| formula | space group | case | theory | remark | result | experiment |
|---|---|---|---|---|---|---|
| L21 FeCo₂Ge | - | +1.6% [111] uniaxial strain | DFT-PBEsol | - | softest optical mode frequency at q = 0 (negative if unstable) 199.1 cm⁻¹ | - |
| SrCuZnGa₂ | I4̄m2 | - | DFT-PBEsol | - | softest optical mode frequency at q = 0 (negative if unstable) 45.63 cm⁻¹ | - |
| Cs₅AuCl₄ | I4/mmm | - | DFT (r2SCAN) | - | softest optical mode frequency at q = 0 (negative if unstable) 13.80 cm⁻¹; relative permittivity εr (electronic contribution, averaged over directions) 2.597; orientationally averaged refractive index in the long-wavelength limit 1.612; linear birefringence (e-ray index minus o-ray index) -0.034 | - |
| YAg₂Zn₂ | I4/mmm | (110) in-plane biaxial strain of -1.2% | PET-OMat-S (machine-learned potential) | - | softest optical mode frequency at q = 0 (negative if unstable) 89.64 cm⁻¹ | - |
| CuZnSn₂O₆ | R3 | - | SevenNet-l3i5 (machine-learned potential) | - | softest optical mode frequency at q = 0 (negative if unstable) 98.50 cm⁻¹ | - |
| HfNb5Pd2 | Immm | +2% biaxial strain in the (100) plane | DFT (r2SCAN) | - | softest optical mode frequency at q = 0 (negative if unstable) 47.49 cm⁻¹ | - |
| Cu₂CdSiSSe₃ | Cm | +0.8% [100] uniaxial strain | PET-MAD-S 1.6+D3(BJ) (machine-learned potential) | - | softest optical mode frequency at q = 0 (negative if unstable) 42.89 cm⁻¹ | - |
| InGeCrF₆ | P3 | +0.75% [112̄0] uniaxial strain | rVV10 | - | softest optical mode frequency at q = 0 (negative if unstable) 52.01 cm⁻¹ | - |
| Li2SnSSe2 | Imm2 | - | DFT (r2SCAN) | - | softest optical mode frequency at q = 0 (negative if unstable) 48.35 cm⁻¹ | - |
| Ni₂Co₃Pd | P6̄m2 | biaxially strained by -1.5% in the (112̄0) plane, cell otherwise fixed | EAM (force field) | - | softest optical mode frequency at q = 0 (negative if unstable) 58.87 cm⁻¹ | - |
| α-CuInSe₂ | - | - | DFT (LDA) | - | softest optical mode frequency at q = 0 (negative if unstable) 53.56 cm⁻¹ | - |
| Ga₄SiO₈ | C2/m | (001) in-plane biaxial strain of +4.5% | DFT-PBEsol | - | softest optical mode frequency at q = 0 (negative if unstable) 64.48 cm⁻¹; relative permittivity εr (electronic contribution, averaged over directions) 3.965; orientationally averaged refractive index in the long-wavelength limit 1.991 | - |
| Hg₄S₃Se | I4/mmm | at the lattice parameters of Cd₄S₃Se | DFT-PBEsol | - | softest optical mode frequency at q = 0 (negative if unstable) 42.98 cm⁻¹ | - |
| SrMgCu2Ga2 | P-3m1 | - | DFT-PBEsol | - | softest optical mode frequency at q = 0 (negative if unstable) 89.34 cm⁻¹; phonon-limited basal-plane resistivity at 300 K 8.798 uOhm cm; c-axis resistivity due to electron-phonon scattering at 300 K 94.85 uOhm cm; λ 0.344; electron mean free path at 300 K 10.94 nm | - |
| BaSbAsO₆ | P312 | - | SevenNet-l3i5+D3(BJ) (machine-learned potential) | - | softest optical mode frequency at q = 0 (negative if unstable) 95.66 cm⁻¹ | - |
| In₃GaAlSb₅ | R3m | strained +4.5% in shear between [0001] and [11̄00] | PET-OMAD-S (machine-learned potential) | - | softest optical mode frequency at q = 0 (negative if unstable) 22.59 cm⁻¹ | - |
| Ta₅Nb | P4/mmm | - | MACE-MPA-0 (machine-learned potential) | - | softest optical mode frequency at q = 0 (negative if unstable) 51.36 cm⁻¹ | - |
| Ga₅PAs₃Sb | R3m | - | DFT-PBEsol | - | softest optical mode frequency at q = 0 (negative if unstable) 37.65 cm⁻¹ | - |
| SrIn₂I₄ | C2/m | - | rVV10 | - | softest optical mode frequency at q = 0 (negative if unstable) 25.85 cm⁻¹ | - |
| Sc2SSe2 | Immm | - | DFT-PBEsol | - | softest optical mode frequency at q = 0 (negative if unstable) 107.0 cm⁻¹ | - |
| VPtTe4 | P-3m1 | - | r2SCAN+rVV10 | - | softest optical mode frequency at q = 0 (negative if unstable) 29.58 cm⁻¹ | - |
| Sr₂ScNbO₆ | R3̄ | - | SevenNet-0+D3(BJ) (machine-learned potential) | - | softest optical mode frequency at q = 0 (negative if unstable) -33.97 cm⁻¹ | - |
| Ga₂Sb₄N₃As₃ | Pmm2 | at the lattice parameters of Ga₂Al₄N₃As₃ | hybrid DFT (HSE06) | - | softest optical mode frequency at q = 0 (negative if unstable) -197.2 cm⁻¹ | - |
| MgCu₄In | F4̄3m | - | PET-OMat-S (machine-learned potential) | - | softest optical mode frequency at q = 0 (negative if unstable) 87.76 cm⁻¹ | - |
| Ca₃SiO | Imma | (001) in-plane biaxial strain of -2% | hybrid DFT (HSE06) | - | softest optical mode frequency at q = 0 (negative if unstable) 26.68 cm⁻¹ | - |
| WSe₃ | Pm3̄m | (001) in-plane biaxial strain of +1.6% | DFT (r2SCAN) | doubtful | softest optical mode frequency at q = 0 (negative if unstable) -91.98 cm⁻¹ | - |
| VMoO₂ | R3̄m | - | DFT (r2SCAN) | - | softest optical mode frequency at q = 0 (negative if unstable) 142.9 cm⁻¹ | - |
| Mg₃BN₃ | P4/mmm | - | PET-OMat-S (machine-learned potential) | - | softest optical mode frequency at q = 0 (negative if unstable) 147.2 cm⁻¹; direction-averaged lattice contribution to the thermal conductivity at 300 K 13.06 W/mK; basal-plane (⊥ c) lattice thermal conductivity at T = 300 K 15.45 W/mK; c-axis lattice thermal conductivity at 300 K 8.266 W/mK; directionally averaged lattice thermal conductivity at 300 K without isotope scattering 13.42 W/mK | - |
| CH2ClF | P21 | - | PBEsol+D3 | - | softest optical mode frequency at q = 0 (negative if unstable) 69.40 cm⁻¹ | - |
| AlTe | Fm-3m | +1.5% uniaxial strain along [001], other dimensions held | DFT (r2SCAN) | - | softest optical mode frequency at q = 0 (negative if unstable) 80.39 cm⁻¹ | - |
| wurtzite CdTe | - | under 2 GPa | DFT-PBEsol | - | softest optical mode frequency at q = 0 (negative if unstable) 24.12 cm⁻¹; direction-averaged lattice contribution to the thermal conductivity at 300 K 3.559 W/mK; basal-plane (⊥ c) lattice thermal conductivity at T = 300 K 3.302 W/mK; directionally averaged lattice thermal conductivity at 300 K without isotope scattering 3.611 W/mK | CdTe (cubic, F-43m) at ambient pressure: thermal conductivity = 6.3 W/(m K) (300 K); CdTe (zincblende, F-43m) at ambient pressure: thermal conductivity = 0.0628 W/(cm K) (approximate) |
| CaScLi₂Ga₂ | P3̄m1 | (0001) in-plane biaxial strain of +4.5% | BEEF-vdW | doubtful: the pseudopotential, basis or grid may have caused an error | softest optical mode frequency at q = 0 (negative if unstable) 50.77 cm⁻¹ | - |